Calculated properties

At the rev-vdW-DF2 level, TiBr4 adsorbed on Si-terminated C54-TiSi2(111) precovered with 17.6 H per nm² (1.36 nm² cell) (remark: the surface itself rearranges; an adsorbed state may be short-lived; the layer has a lower arrangement that the search missed; the search may have missed a lower arrangement of the layer; may include a further rebuilding of the surface) shows a maximum Ti-Br bond length within the adsorbate of 2.36 Å.